LDA run on Y2Ir4RhB4 in Fmmm (remark: doubtful: it includes the strain energy of another functional's geometry) finished: ΔHf = -0.74 eV atom⁻¹